Computed values

compound & space group & system & method & remark & result & lab value \\
\hline
Sc2AlF9 & P-3m1 & (10-12) surface & DFT-r2SCAN & - & specific surface energy 0.89 J m-2 & - \\
CsCu3O2 & P21/m & - & r2SCAN+rVV10 & - & density 4.67 g/cm3; energy relative to competing phases 74 meV per atom; E$_{coh}$ 3.89 eV atom⁻¹ & - \\
silicon containing 10^17.8 gallium atoms per cm³ and grown at 1200 °C & - & - & r2SCAN & in holes, at the solubility limit & log₁₀(doping limit/cm⁻³) 20.51 & - \\
GaAs with a thickness of 0.5 µm and a doping concentration of 1 × 10¹⁵ cm⁻³ & - & - & PBE bands matched to HSE06, with golden-rule ionisation and PBE phonon scattering in an energy-diffusion equation & - & electric field at α$_p$ = 10⁴ cm⁻¹ 0.296 MV/cm & - \\
(001) surface of Ge-containing Si at +0.2% strain and a relative I chemical potential of −0.45 eV & - & - & LDA & - & surface formation energy 0.628 J m-2; surface-clearing potential -1.19 eV; average surface stress f -0.0844 N/m; distance in Δμ to the closest phase boundary 0.71 eV; segregation energy ΔE$_{seg}$ -0.0333 eV & - \\
LiLaGe & No. 189 & - & DFT-PBE & - & calculated band gap E$_g$ 0.00 eV & - \\
β-PbO & No. 57 & - & optB86b-vdW & - & density 9.49 g/cm3; energy relative to competing phases -190 meV per atom & density = 9.64 g/cm³ (yellow, orthorhombic (massicot), 303 K, X-ray) \\
ZrTe$_3$ & No. 11 & - & r2SCAN+rVV10 & - & density 6.67 g/cm3; energy relative to competing phases -16 meV per atom; E$_{coh}$ 4.20 eV atom⁻¹; density of states at the Fermi level 0.30 per eV per atom & density = 6970 kg/m³ \\